{"compound": "ordered Cd0.8Hg0.2Te", "space_group": "I-4", "method": "r²SCAN+D4", "directionally averaged hole effective mass (harmonic mean) [m₀]": 0.171}
{"compound": "Cd6Te3S2Se", "space_group": "Cm", "method": "vdW-DF", "directionally averaged hole effective mass (harmonic mean) [m₀]": 0.149, "mixing energy relative to Cd6S5Se and Cd6Te5Se in the Cm structure [meV/atom]": 17.34}